Calculated properties

Formula	Symmetry	Case	Functional	Remark	Result
HfO2	P42/nmc	As on Hf's site	DFT-r2SCAN	this charge state isn't settled	minimum As–O interatomic distance in charge state +1 1.73 angstrom; displacement of As from the lattice site in charge state +1 0.00 angstrom; minimum As–O interatomic distance in charge state -1 1.83 angstrom; displacement of As from the lattice site in charge state -1 0.44 angstrom; minimum As–O interatomic distance in charge state -3 2.08 angstrom; displacement of As from the lattice site in charge state -3 1.02 angstrom
Pb$_{2}$ZrTiO$_{6}$	R3m	arsenic dopant on a lead site, lattice site of multiplicity 3 and Wyckoff letter a, bonded to 9 O, bond lengths averaging 2.77 Å	DD-RSH-CAM	this charge state isn't settled	minimum As–O interatomic distance in charge state -1 1.85 angstrom; displacement of As from the lattice site in charge state -1 0.50 angstrom
cubic SrTiO$_{3}$	-	arsenic interstitial	DD-RSH-CAM	-	minimum As–O interatomic distance in charge state +5 1.66 angstrom; minimum As–O interatomic distance in charge state +3 1.86 angstrom; minimum As–O interatomic distance in charge state -1 1.83 angstrom
ferroelectric LiTaO3	R3c	interstitial As	DFT-HSE06	-	minimum As–O interatomic distance in charge state +5 1.83 angstrom; minimum As–O interatomic distance in charge state -1 1.98 angstrom; minimum As–Li interatomic distance in charge state -3 2.27 angstrom
HfZrO4	P-1	As on Hf's site, an ordered alloy	DFT-HSE06	-	minimum As–O interatomic distance in charge state +1 1.80 angstrom; displacement of As from the lattice site in charge state +1 0.26 angstrom; minimum As–O interatomic distance in charge state -1 1.81 angstrom; displacement of As from the lattice site in charge state -1 0.40 angstrom
ZrO$_{2}$	Pca2$_{1}$	arsenic dopant on a zirconium site	DD-RSH-CAM	-	minimum As–O interatomic distance in charge state +1 1.77 angstrom; displacement of As from the lattice site in charge state +1 0.28 angstrom; minimum As–O interatomic distance in charge state -1 1.79 angstrom; displacement of As from the lattice site in charge state -1 0.46 angstrom
monoclinic Ga$_{2}$O$_{3}$	-	arsenic interstitial	DFT-HSE06	-	minimum As–O interatomic distance in charge state +5 1.81 angstrom; minimum As–O interatomic distance in charge state +3 1.71 angstrom; minimum As–O interatomic distance in charge state +1 1.97 angstrom; minimum As–O interatomic distance in charge state -1 1.71 angstrom
cubic Sc2O3	Ia-3	As on O's site	DFT-HSE06	-	minimum As–O interatomic distance in charge state +5 1.75 angstrom; displacement of As from the lattice site in charge state +5 1.64 angstrom; minimum As–O interatomic distance in charge state +4 1.76 angstrom; displacement of As from the lattice site in charge state +4 1.75 angstrom; minimum As–O interatomic distance in charge state +3 1.83 angstrom; displacement of As from the lattice site in charge state +3 1.74 angstrom
alpha-Al$_{2}$O$_{3}$	R-3c	arsenic dopant on an oxygen site	DFT-r2SCAN	-	minimum As–O interatomic distance in charge state +5 1.71 angstrom; displacement of As from the lattice site in charge state +5 1.14 angstrom; minimum As–O interatomic distance in charge state +3 1.83 angstrom; displacement of As from the lattice site in charge state +3 1.23 angstrom; minimum As–O interatomic distance in charge state +1 2.00 angstrom; displacement of As from the lattice site in charge state +1 0.63 angstrom
tetragonal GeO$_{2}$	-	arsenic interstitial	DFT-r2SCAN	the guest may have taken a host atom's site	minimum As–O interatomic distance in charge state +5 1.76 angstrom
cubic CeO$_{2}$	-	arsenic dopant on an oxygen site	DD-RSH-CAM	this charge state isn't settled	minimum As–O interatomic distance in charge state +1 1.87 angstrom; displacement of As from the lattice site in charge state +1 0.29 angstrom; minimum As–Ce interatomic distance in charge state -1 2.61 angstrom; displacement of As from the lattice site in charge state -1 0.00 angstrom
yttrium aluminum garnet (Y$_{3}$Al$_{5}$O$_{12}$)	-	arsenic dopant on an oxygen site	DFT-HSE06	-	minimum As–O interatomic distance in charge state +5 1.79 angstrom; displacement of As from the lattice site in charge state +5 1.25 angstrom; minimum As–O interatomic distance in charge state +3 1.89 angstrom; displacement of As from the lattice site in charge state +3 1.37 angstrom; minimum As–O interatomic distance in charge state +1 1.92 angstrom; displacement of As from the lattice site in charge state +1 0.67 angstrom